Computed values

Formula	System	Functional	Newly formed Al–Si bond distance in the final state [Å]
Si(100)-(2×1):H (one H per dimer atom)	reaction Si-H* + Al(iBu)3 → Si-Al(iBu)2* + isobutane (ligand exchange on a hydrogen-ended surface), cell area 1.18 nm²	r2SCAN+rVV10	2.46